First-principles data

r²SCAN + SOC gives silicon monotelluride (No. 8) (remark: The undoped crystal's own electrons and holes change the coefficient by 10 μV/K or more up to 10¹⁸ per cm³ at 600 K and up to 10¹⁹ at 900 K, and the second set's often at heavier doping and lower temperature too. Those values, of which some even have their sign reversed, hang on the gap, and on giving electrons and holes the same relaxation time. r2SCAN usually makes a gap too narrow. HSE06 gives these bands a gap of 0.92 eV) a undoped carriers of each sign (300 K) of 2e+14 per cm³, a undoped carriers of each sign (600 K) of 2.7e+17 per cm³ and a undoped carriers of each sign (900 K) of 4.2e+18 per cm³. r²SCAN + SOC predicts that Ga2Te3 (Cc) (remark: The undoped crystal's own electrons and holes change the coefficient by 10 μV/K or more up to 10¹⁸ per cm³ at 900 K, and the second set's often at heavier doping and lower temperature too. Those values hang on the gap, and on giving electrons and holes the same relaxation time. r2SCAN usually makes a gap too narrow. HSE06 gives these bands a gap of 1.15 eV) has a undoped carriers of each sign (600 K) of 1.6e+16 per cm³ and a undoped carriers of each sign (900 K) of 5.3e+17 per cm³. HSE06 + SOC gives Sn4TeS3 (Pm) a undoped carriers of each sign (600 K) of 9.1e+16 per cm³ and a undoped carriers of each sign (900 K) of 1.4e+18 per cm³. r²SCAN + SOC predicts that AlInTe2 (No. 140) (remark: The undoped crystal's own electrons and holes change the coefficient by 10 μV/K or more up to 10¹⁹ per cm³ at 300 K, up to 10¹⁹ at 600 K and up to 10²⁰ at 900 K, and the second set's often at heavier doping and lower temperature too. Those values hang on the gap, and on giving electrons and holes the same relaxation time. r2SCAN usually makes a gap too narrow. HSE06 gives these bands a gap of 0.18 eV) has a undoped carriers of each sign (300 K) of 3e+18 per cm³, a undoped carriers of each sign (600 K) of 1.5e+19 per cm³ and a undoped carriers of each sign (900 K) of 3.3e+19 per cm³.